Computed values

amorphous InGaZnO4 of low density (5.53 g/cm³), O atom (bonded to 1 In, 2 Ga and 1 Zn; 3.68 Å from the defect) at interstitial H (charge -1; as a hydroxyl; nearest metals Ga at 2.4 Å, Ga at 2.5 Å, Zn at 2.5 Å, Zn at 2.7 Å and In at 2.9 Å) / DFT-r2SCAN (remark: such values missed their lab check; a learned potential made the glass; metals trap two of the electrons, and in HSE06 such forms are almost never as stable as charge +1; includes a lasting rearrangement of the glass) / quadrupole coupling C_Q of ¹⁷O 1.85 MHz / field-gradient asymmetry η 0.11